Simulation summary

Nb4BPS2 in P-3m1, no. 164 was studied in SevenNet-l3i5 (machine-learned potential), where its heat of formation equals -0.85 eV/atom.

Within PBE+U, TaCr3O8 in Pc, no. 7 is found to have a heat of formation of -2.42 eV/atom.

CoAgCu2 in P6/mmm, no. 191 was studied in MACE-MPA-0 (machine-learned potential), where its heat of formation equals 0.54 eV/atom.

Within PBE, YLuAl2O6 in Pmma, no. 51 is found to have a heat of formation of -3.31 eV/atom.

Within PBE, rock-salt PbSe in Fm-3m is found to have a heat of formation of -0.57 eV/atom. Measurements on it find a formation enthalpy of -102.9 kJ/mol (298 K).

Within SCAN, Sr2ZrPbO6 in Pmm2, no. 25 (remark: doubtful: it includes the strain energy of another functional's geometry) is found to have a heat of formation of -2.74 eV/atom.

antiperovskite MgCNi3 was studied in AM05 (remark: doubtful: it includes the strain energy of another functional's geometry), where its heat of formation equals -0.12 eV/atom.

RuCoTi2Si8 in P2/m, no. 10 was studied in PBE, where its heat of formation equals -0.35 eV/atom.

Within MACE-MPA-0 (machine-learned potential), FeCoTe2 in Imm2, no. 44 is found to have a heat of formation of -0.01 eV/atom.

YScGaN3 in C2/m was studied in PBE, where its heat of formation equals -1.13 eV/atom.

Within LDA, an ultrathin sheet of GaTe is found to have a heat of formation of -0.26 eV/atom.

GeHfO4 in F-43m was studied in r2SCAN (remark: doubtful: it includes the strain energy of another functional's geometry), where its heat of formation equals -2.64 eV/atom.